Task: estimate the DFT (PBE) result for Ca<sub>3</sub>MgCdO<sub>5</sub> (#44) (remark: doubtful: it includes the strain energy of another functional's geometry).
Answer: formation energy -2.5 eV per atom